Computed values

AuCo2Ti in P4/mmm | r2SCAN | absolute value of the nuclear quadrupole coupling constant of cobalt 10.5 MHz | highest pure quadrupole resonance frequency of cobalt 2.24 MHz
LaPdAl2Ge in I4mm | r2SCAN | absolute value of the nuclear quadrupole coupling constant of palladium 25.6 MHz | highest pure quadrupole resonance frequency of palladium 7.69 MHz | main component Vzz of the EFG tensor at Al 2.85 ×10²¹ V/m² | EFG asymmetry (Al) 0.43 | absolute value of the nuclear quadrupole coupling constant of aluminum 10.1 MHz | highest pure quadrupole resonance frequency of aluminum 2.93 MHz
RbZn2HP2O8 in P-1 | r2SCAN | absolute value of the nuclear quadrupole coupling constant of hydrogen 0.184 MHz | highest pure quadrupole resonance frequency of hydrogen 0.144 MHz
SrMoSbO6 in P-31c | r²SCAN+U | absolute value of the nuclear quadrupole coupling constant of molybdenum 8.26 MHz | highest pure quadrupole resonance frequency of molybdenum 2.47 MHz | main component Vzz of the EFG tensor at Sb 2.70 ×10²¹ V/m² | EFG asymmetry (Sb) 0.05 | absolute value of the nuclear quadrupole coupling constant of antimony 35.5 MHz | highest pure quadrupole resonance frequency of antimony 10.6 MHz